Simulation summary

rutile titania, H$_\text{i}$-Al$_\text{Ti}$ associate, charge -1, spin 1/2, about C1 symmetry, nucleus: Ti with 6 O at 1.87 to 2.05 Å, 2.89 Å from the atom with the most spin by PBEsol on HSE06 geometries (remark: not checked against measurements) → e²qQ/h of ⁴⁷Ti 16.9 MHz